DFT results

crystal  space group  system  theory  density of states within about 0.4 eV of the Fermi level [states/eV per atom]
C49 hafnium disilicide  Cmcm  Pb_Si (next to 4 Hf and 4 Si), 5% Pb  DFT-PBEsol  0.277